First-principles data

Q: What does r2SCAN+U give for CoVAs2O6 [P4122]?
A: The net magnetic moment is 0.00 μB per atom.

Q: What does r²SCAN give for K2ZnSiTe4 [I-42m]?
A: The net magnetic moment is 0.00 μB per atom.

Task: estimate the r2SCAN+rVV10 result for K2Mg(CO3)2 [P-3m1].
Answer: net magnetic moment 0.00 μB per atom

Task: estimate the GGA-PBE result for AgCr2Te4 [Fd-3m].
Answer: net magnetic moment 0.78 μB per atom

Task: estimate the r²SCAN result for ZrMo3 [Pm-3n].
Answer: net magnetic moment 0.00 μB per atom

Task: estimate the r2SCAN+rVV10 result for HgB2O3F2 [Cm].
Answer: net magnetic moment 0.00 μB per atom

Task: estimate the r²SCAN result for PtSnTe [P213].
Answer: net magnetic moment 0.00 μB per atom

Task: estimate the r²SCAN result for Co2Pt2Zn [I4/mmm].
Answer: net magnetic moment 0.00 μB per atom

Q: What does r²SCAN give for Ca2OsH6 [Fm-3m]?
A: The net magnetic moment is 0.00 μB per atom.

Task: estimate the r2SCAN+rVV10 result for HBO2 [P1].
Answer: net magnetic moment 0.00 μB per atom

Q: What does r2SCAN+D3 give for GdCuS2 [P21/c]?
A: The net magnetic moment is 0.00 μB per atom.

Q: What does r²SCAN give for Ca3Zn5Ge [Ima2]?
A: The net magnetic moment is 0.00 μB per atom.